Computed values

strontium gold phosphide SrAuP in I41md, (100) face, 4.3 Å thick film
functional: rev-vdW-DF2
electron affinity: 2.00 eV

calcium magnesium oxide Ca2MgO3 in P-3m1, (11-20) face, 4.9 Å thick film
functional: DFT (PBEsol)
electron affinity: 2.01 eV

gallium selenide GaSe2, sulfur-for-selenium substitution (2-fold site) in a sheet, 1-in-48 replacement
functional: DFT (PBEsol)
electron affinity: 3.89 eV

(101) Br2Cl4OsRb2 surface in I4/mmm, 11.6 Å thick film
functional: HSE06 hybrid DFT
remark: doubtful: this k-mesh is coarse for a metal
electron affinity: 4.63 eV

BaAuSn intermetallic in Imm2, (100) face, 4.9 Å thick film
functional: HSE06 hybrid DFT
remark: doubtful: this k-mesh is coarse for a metal
electron affinity: 2.51 eV

LaAuO3 in P21/m, (100) surface, 11.4 Å film
functional: HSEsol
electron affinity: 1.98 eV

(010) ordered In0.2Al0.8As0.4Sb0.6 surface in Cm, 6.4 Å thick film
functional: rMS-RPBEl
electron affinity: 4.74 eV

In3GaP2Sb2 in R3m, (11-20) surface, 4.3 Å film
functional: HSE06 hybrid DFT
electron affinity: 3.47 eV

(100) Na2PS4Tl surface in I-42m, 14.1 Å thick film
functional: r2SCAN+rVV10
electron affinity: 3.18 eV

Ga4In2S3Te3, isolated sheet
functional: r2SCAN meta-GGA
remark: doubtful
electron affinity: 4.06 eV

magnesium lead sulfide MgPb6S7 in C2/m, (001) face, 9.1 Å thick film
functional: MS0
electron affinity: 3.18 eV

TiCl2 in C2/m, sheet, 1 layer
functional: HSE06+D3
electron affinity: 4.19 eV

magnesium bismuth oxide MgBi2O4 in C2/m, (010) face, 8.4 Å thick film
functional: HSE06 hybrid DFT
electron affinity: 2.63 eV

(110) ordered Sn0.5Ge0.5O2 surface in I41md, 9.2 Å thick film
functional: HSE06 hybrid DFT
electron affinity: 5.69 eV

nickel platinum fluoride Ni2PtF8, slab cut parallel to the (001) plane, roughly 8 angstroms thick, using the ordered phase's crystallographic axes, outermost fluorine atoms replaced by chlorine
functional: r2SCAN meta-GGA
electron affinity: 5.72 eV

(100) ordered Cd0.2Hg0.4Zn0.4Te surface in C2, 15.0 Å thick film
functional: r2SCAN meta-GGA
electron affinity: 4.30 eV

(100) gadolinium(III) telluride surface in Pnma, 11.9 Å thick film
functional: HSE06 hybrid DFT
electron affinity: 5.24 eV

Mg2SeTe in I-42d, (110) surface, 13.1 Å film
functional: DFT (PBEsol)
electron affinity: 3.53 eV

rubidium yttrium scandium sulfide Rb2YScS4, slab cut parallel to the (11-20) plane, thickness of about 8 Å, with substitution of the outermost Rb by K
functional: DFT-LDA
electron affinity: 2.80 eV

(11-20) ordered In0.5Al0.5As0.25Sb0.75 surface in P3m1, 11.0 Å thick film
functional: r2SCAN meta-GGA
electron affinity: 3.86 eV

barium titanium sulfide BaTiS4 in C2/c, (001) face, 5.6 Å thick film
functional: HISS
electron affinity: 3.03 eV

zirconium tin sulfide ZrSnS4, isolated sheet
functional: HSE12s
electron affinity: 5.12 eV

(010) PbSSnTe surface in P21/m, 4.3 Å thick film
functional: DFT-LDA
electron affinity: 3.81 eV

LaFI2, Y substituting for La in a sheet, 1 in 9
functional: HSEsol
electron affinity: 3.39 eV